Formula; Symmetry; System; Theory; Remark; Result; experiment
MnAu2Ga; Fm-3m; in the unit cell of MnCu2Ga; OFR2; -; total magnetic moment per atom 0.85 μB/atom; -
Ta3W2Ti; Cmm2; -; r2SCAN+rVV10; -; density of states within about 0.2 eV of the Fermi energy 1.087 states/eV per atom; -
HfSnS4; P-3m1; -; r2SCAN+rVV10; -; V/N 22.6 Å3/atom; -
CoMoF6; R-3; -; PET-OMat-S (machine-learned potential); "not the ground state; without LO-TO splitting"; maximum zone-center phonon frequency (no LO-TO splitting) 630 cm⁻¹; -
CaSn3PbS5; Imm2; -; r2SCAN+rVV10; doubtful: the cell and its end members may not have kept one structure; mixing enthalpy with respect to Immm CaPb4S5 and Immm CaSn4S5 -0.482 meV atom⁻¹; -
InSnBi; F-43m; -; r²SCAN; without LO-TO splitting; maximum zone-center phonon frequency (no LO-TO splitting) 86 cm⁻¹; -
In2Al4P3As3; P3m1; -; MACE-MPA-0 (machine-learned potential); -; "single-crystal elastic constant C44 25.46 GPa; isotropic Poisson ratio (VRH) 0.318; estimated Vickers hardness (empirical correlation) 4.696 GPa; longitudinal wave speed cL in a polycrystal 5.529 km s⁻¹; transverse sound velocity vt of the polycrystalline aggregate 2.857 km s⁻¹; θD from elastic constants 331.1 K"; -
BaSi (barium monosilicide); Cmcm; -; r²SCAN; -; frequency of the lowest Γ-point optical mode (negative values denote imaginary frequencies) 76.17 cm⁻¹; -
KNa2CaH5; Immm; -; r²SCAN; -; conduction-band effective mass 0.66 m_e; -
NiTe5; P2/m; -; GGA-PBEsol; -; V/N 26.8 Å3/atom; -
LaFeGe3; I4mm; -; GGA-PBEsol; without LO-TO splitting; maximum zone-center phonon frequency (no LO-TO splitting) 315 cm⁻¹; -
Ba2LaTaO6; C2/m; -1% isotropic strain within the (001) plane; r²SCAN; -; total (electronic + ionic) dielectric constant 34.9; unstrained Ba(La0.5Ta0.5)O3 (alloy): static permittivity 37 (ceramic, microwave)
InAlSe3; C2/m; at 3 GPa; rVV10; -; frequency of the lowest Γ-point optical mode (negative values denote imaginary frequencies) 38.55 cm⁻¹; -
Cd4SbAsCl2; I-4; -; r²SCAN; without LO-TO splitting; maximum zone-center phonon frequency (no LO-TO splitting) 231 cm⁻¹; -
In4NSb3; Pmm2; -; HSE; -; calculated band gap 0.00 eV; -
CdHg5Se2Te4; C2; -; GGA-PBEsol; -; formation enthalpy -0.21 eV per atom; -